model 2 of the a-SiO2/a-InGaZnO4 interface with a nearby O vacancy and added N, distance from interface 1 into the amorphous InGaZnO4: 2.3 Å
functional: HISS
remark: one site in one model; a metastable level in HSE06; the glass itself may hold the carrier; the same calculation in HSE06 missed its lab check
thermodynamic transition level ε(0/-1) relative to the valence band maximum of amorphous InGaZnO4: 2.57 eV